DFT results

Crystal & Space group & Case & Functional & Remark & Result \\
\hline
beta-Ge3N4 & P63/m & C substituting for N (site 2 of 2), 12.5% C & PBE0 & doubtful & computed maximum gap around the Fermi energy 0.900 eV; total spin magnetic moment of the cell 0.200 μ_B; largest local spin magnetic moment μ_spin 0.100 μ_B \\
Zn2Cd2Se3S & Fmm2 & - & Stillinger-Weber (force field) & - & K_0 65 GPa \\
Ge3Si2C & P3m1 & Al substituting for Ge (next to 3 Ge and 1 Si), 1 in 12 & GFN1-xTB (tight binding) & - & near-Fermi-level density of states (DOS, window half-width ≈ 0.4 eV) 0.170 states/eV per atom \\
germanium monosulfide (GeS) & - & free-standing 2D crystal & LAK & - & ionisation energy 5.19 eV \\
FeCo2 intermetallic & P-3m1 & (0001) face, 6.2 Å thin film & MEAM (force field) & - & surface energy 1.96 J m⁻² \\
W2SSe2Te & Cm & free-standing 2D crystal, 1 ML & HSE06@PBE & doubtful & ionisation energy 4.90 eV \\
SrHg2Si2 & Imm2 & Al substituting for Si (5-fold site), under -1.2% of biaxial strain in the (001) plane (on the ordered crystal's own axes), 25% Al & DFT-PBE & - & a-axis length 4.013 angstrom; b 5.168 angstrom; unit cell dimension c 11.50 angstrom; mean dopant-site bond length (CN = 5) 2.634 angstrom; ΔV_atom/V_atom 1.363 % \\
Cd5Se2Te3 & I-4m2 & - & Stillinger-Weber (force field) & - & cell volume per atom 31.4 Å3/atom \\
Au3In intermetallic & - & film with its surfaces parallel to the (100) planes, thickness of about 7 Å, with substitution of the outermost Au by Cd & DFT-PBEsol & - & workfunction 4.17 eV \\
Ga2InAsSb2 & P3m1 & (11-20) face, 6.5 Å thin film & PBE+D3(BJ) & - & ionisation energy 4.66 eV \\
TiHfSrBaO6 & F-43m & neutral Ba vacancy (V_Ba), 40-atom simulation cell, with respect to the elemental phases & DFT-PBE & - & ΔE_f 8.31 eV \\
indium gallium aluminum nitride InGaAl2N4 & I-4 & neutral Al vacancy (V_Al) (site 1 of 2), supercell size: 32 atoms & DFT-PBE & - & total spin magnetic moment of the cell 3 μ_B; largest local spin magnetic moment μ_spin 0.450 μ_B \\
Fe5Ni intermetallic & Cmmm & - & DFT-PBE & - & net magnetic moment μ 2.25 μ_B/atom \\
MgS & P63mc & (10-10) surface, 7.0 Å film & DFT-PBE & - & surface energy 0.58 J m⁻² \\
tin platinum selenide SnPtSe4 & Imma & Fe-for-Pt substitution (Fe_Pt), substituted fraction x = 1/4 & PW91 & - & total spin magnetic moment of the cell 1.927 μ_B; largest local spin magnetic moment μ_spin 1.889 μ_B \\
AuGaAl intermetallic & R-3m & (11-20) face, 8.5 Å thin film & DFT-PBEsol & doubtful & near-Fermi-level density of states (DOS, window half-width ≈ 0.2 eV) 0.429 states/eV per atom \\
LiCaH3 & Pm-3m & - & DFT-PBEsol & - & hole conductivity effective mass (directional harmonic mean) 0.252 m0; highest zone-center phonon frequency of the computed cell 1380 cm^-1 \\
AgO4I & I4_1/a & - & DFT-PBEsol & doubtful & formation enthalpy -0.15 eV per atom \\
Pt2GeSi & Pmc2_1 & (010) face, 18.0 Å thin film & DFT-PBE & doubtful & near-Fermi-level density of states (DOS, window half-width ≈ 0.2 eV) 0.366 states/eV per atom \\
HfZrGeSi3N8 & Pm & - & DFT-PBEsol & doubtful: the cell and its end members may not have kept one structure & mixing energy relative to HfGe2Si3N8 and HfZr2Si3N8 in the Pm structure 12.62 meV/atom \\
SnPbSSe & R3m & - & DFT-PBE & - & frequency of the lowest Γ-point optical mode (negative values denote imaginary frequencies) 25.83 cm^-1 \\
Si4Ge3C & P-43m & N-for-Ge substitution (N_Ge), substituted fraction x = 1/12 & DFT (LDA) & - & near-Fermi-level density of states (DOS, window half-width ≈ 0.4 eV) 0.146 states/eV per atom \\
B19 IrMo & - & (100) face, 11.1 Å thin film & DFT-r2SCAN & doubtful: it includes the strain energy of another functional's geometry & surface energy 2.69 J m⁻² \\
thallium silver selenide TlAg3Se2 & C2/m & - & MACE-MPA-0 (machine-learned potential) & - & K_0 31 GPa \\